compound; case; method; remark; ¹⁷O quadrupolar coupling constant C_Q [MHz]
low-density amorphous structure of InGaZnO₄ at 5.24 grams per cubic centimetre; "O atom (bonded to 1 In and 2 Ga; 3.82 Å from the defect) at an O vacancy (charge +2; the missing O was bonded to 2 Ga and 1 Zn; nearest metals Zn at 1.7 Å, Ga at 2.6 Å, Ga at 2.8 Å, Ga at 3.6 Å and Ga at 3.7 Å)"; LAK on r2SCAN geometries; "such values missed their lab check; a learned potential made the glass; includes a lasting rearrangement of the glass"; 4.15